MACE-MPA-0 (machine-learned potential) predicts that Sn8S4SeTe3 (C2/m, No. 12) ([001] axis strained uniaxially by -2%) has a total energy per atom referenced to zero strain of 1.224 meV/atom and a uniaxial tensile stress (negative in compression) of -0.677 GPa.
TM gives MgBi2O6 (P42/mnm) (+1.5% uniaxial strain along [110]) a total energy per atom referenced to zero strain of 1.817 meV/atom and a uniaxial tensile stress (negative in compression) of 3.486 GPa.
PET-MAD-S 1.6 (machine-learned potential) gives NiAs-type NbS (P63/mmc, No. 194) ([1-100] axis strained uniaxially by +1.5%) a total energy per atom referenced to zero strain of 1.720 meV/atom and a uniaxial tensile stress (negative in compression) of 2.371 GPa.
PBEsol predicts that CeNF (R-3m, No. 166) (+3.6% [1-100]/[0001] shear strain) has a total energy per atom referenced to zero strain of 3.908 meV/atom and a σ_shear of 2.467 GPa.
GFN1-xTB (tight binding) gives In4Ga2P5As (P3m1, No. 156) ([1-100] axis strained uniaxially by +3%) a total energy per atom referenced to zero strain of 5.103 meV/atom and a uniaxial tensile stress (negative in compression) of 2.216 GPa.
PET-MAD-S 1.6 (machine-learned potential) gives MgPb4S5 (R-3m, No. 166) ([11-20] axis strained uniaxially by -1.5%) a total energy per atom referenced to zero strain of 0.983 meV/atom and a uniaxial tensile stress (negative in compression) of -0.859 GPa.
PBEsol gives wurtzite InAs (P63mc) (+4.5% shear strain between [0001] and [1-100]) a total energy per atom referenced to zero strain of 3.667 meV/atom and a σ_shear of 0.935 GPa.
TM predicts that Sr2ZrPt3Sb4 (P-4m2) (+2.4% biaxial strain in the (001) plane, other dimensions held) (remark: doubtful) has a total energy per atom referenced to zero strain of 15.88 meV/atom.
r2SCAN+D3(BJ) gives PNO2F6 (C2/m) (-1% biaxial strain in the (001) plane) a total energy per atom referenced to zero strain of 0.890 meV/atom and a mean in-plane stress (negative in compression) of -0.440 GPa.
rev-vdW-DF2 gives rhombohedral Sb (R-3m) (+3% shear strain between [11-20] and [0001]) a total energy per atom referenced to zero strain of 2.818 meV/atom and a σ_shear of 1.007 GPa.
mBEEF gives Sr2MgH6 (P-3m1, No. 164) (+2% [11-20] uniaxial strain, lateral dimensions fixed) a total energy per atom referenced to zero strain of 1.141 meV/atom and a uniaxial tensile stress (negative in compression) of 1.710 GPa.
SevenNet-l3i5 (machine-learned potential) gives In3Al3P2As4 (P3m1, No. 156) (biaxially strained by -1.5% in the (0001) plane) a total energy per atom referenced to zero strain of 4.319 meV/atom and a mean in-plane stress (negative in compression) of -1.832 GPa.
LDA gives TaCo (Pm-3m, No. 221) (biaxially strained by -2% in the (001) plane) (remark: not the ground state; doubtful) a total energy per atom referenced to zero strain of -4.684 meV/atom and a mean in-plane stress (negative in compression) of 2.874 GPa.
r2SCAN+D3(BJ) predicts that WMo3S4Te4 (P-6m2, No. 187) (+0.75% [11-20]/[1-100] shear strain) has a total energy per atom referenced to zero strain of 0.061 meV/atom and a σ_shear of 0.274 GPa.
PET-OMAD-S (machine-learned potential) gives Zr3GeO8 (I-42m, No. 121) ([001] axis strained uniaxially by -1.6%) a total energy per atom referenced to zero strain of 2.531 meV/atom and a uniaxial tensile stress (negative in compression) of -4.739 GPa.
r2SCAN+D3(BJ) predicts that Sr2CdGeN (P21/m) (-3% biaxial strain in the (001) plane, other dimensions held) (remark: doubtful) has a total energy per atom referenced to zero strain of 19.00 meV/atom.
r²SCAN gives Hf3FeRh2 (P4/mmm) (+2.4% biaxial strain in the (001) plane, other dimensions held) (remark: doubtful) a total energy per atom referenced to zero strain of 21.34 meV/atom.
PET-OMAD-S (machine-learned potential) gives Cs4Au2AsP (Amm2, No. 38) ([100] axis strained uniaxially by -0.8%) a total energy per atom referenced to zero strain of 0.106 meV/atom and a uniaxial tensile stress (negative in compression) of -0.124 GPa.
r²SCAN gives C40 CrSi2 (P6222) (+1.5% biaxial strain in the (0001) plane, other dimensions held) a total energy per atom referenced to zero strain of 8.157 meV/atom and a mean in-plane stress (negative in compression) of 7.230 GPa.
PET-OMat-S (machine-learned potential) gives Ga2SnTe (I-42d, No. 122) (+3% [100] uniaxial strain, lateral dimensions fixed) a total energy per atom referenced to zero strain of 4.503 meV/atom and a uniaxial tensile stress (negative in compression) of 1.487 GPa.
r2SCAN+rVV10 gives HfSnPt2Se8 (P2/m, No. 10) ((001)-plane biaxial strain: +1.5%, cell clamped out of plane) a total energy per atom referenced to zero strain of 5.060 meV/atom and a mean in-plane stress (negative in compression) of 2.271 GPa.
PBEsol gives CuNbO3 (C2/m, No. 12) ([001] axis strained uniaxially by +1.5%) a total energy per atom referenced to zero strain of 0.360 meV/atom and a uniaxial tensile stress (negative in compression) of 1.184 GPa.
non-SCC DFTB (tight binding) gives keatite (SiO2) (P43212) (-1.5% uniaxial strain along [110]) a total energy per atom referenced to zero strain of 0.690 meV/atom and a uniaxial tensile stress (negative in compression) of -0.999 GPa.
MACE-MPA-0 (machine-learned potential) predicts that Cu2CdSnSeTe3 (Cm) (-3% uniaxial strain along [100], other dimensions held) has a total energy per atom referenced to zero strain of 5.799 meV/atom and a uniaxial tensile stress (negative in compression) of -2.112 GPa.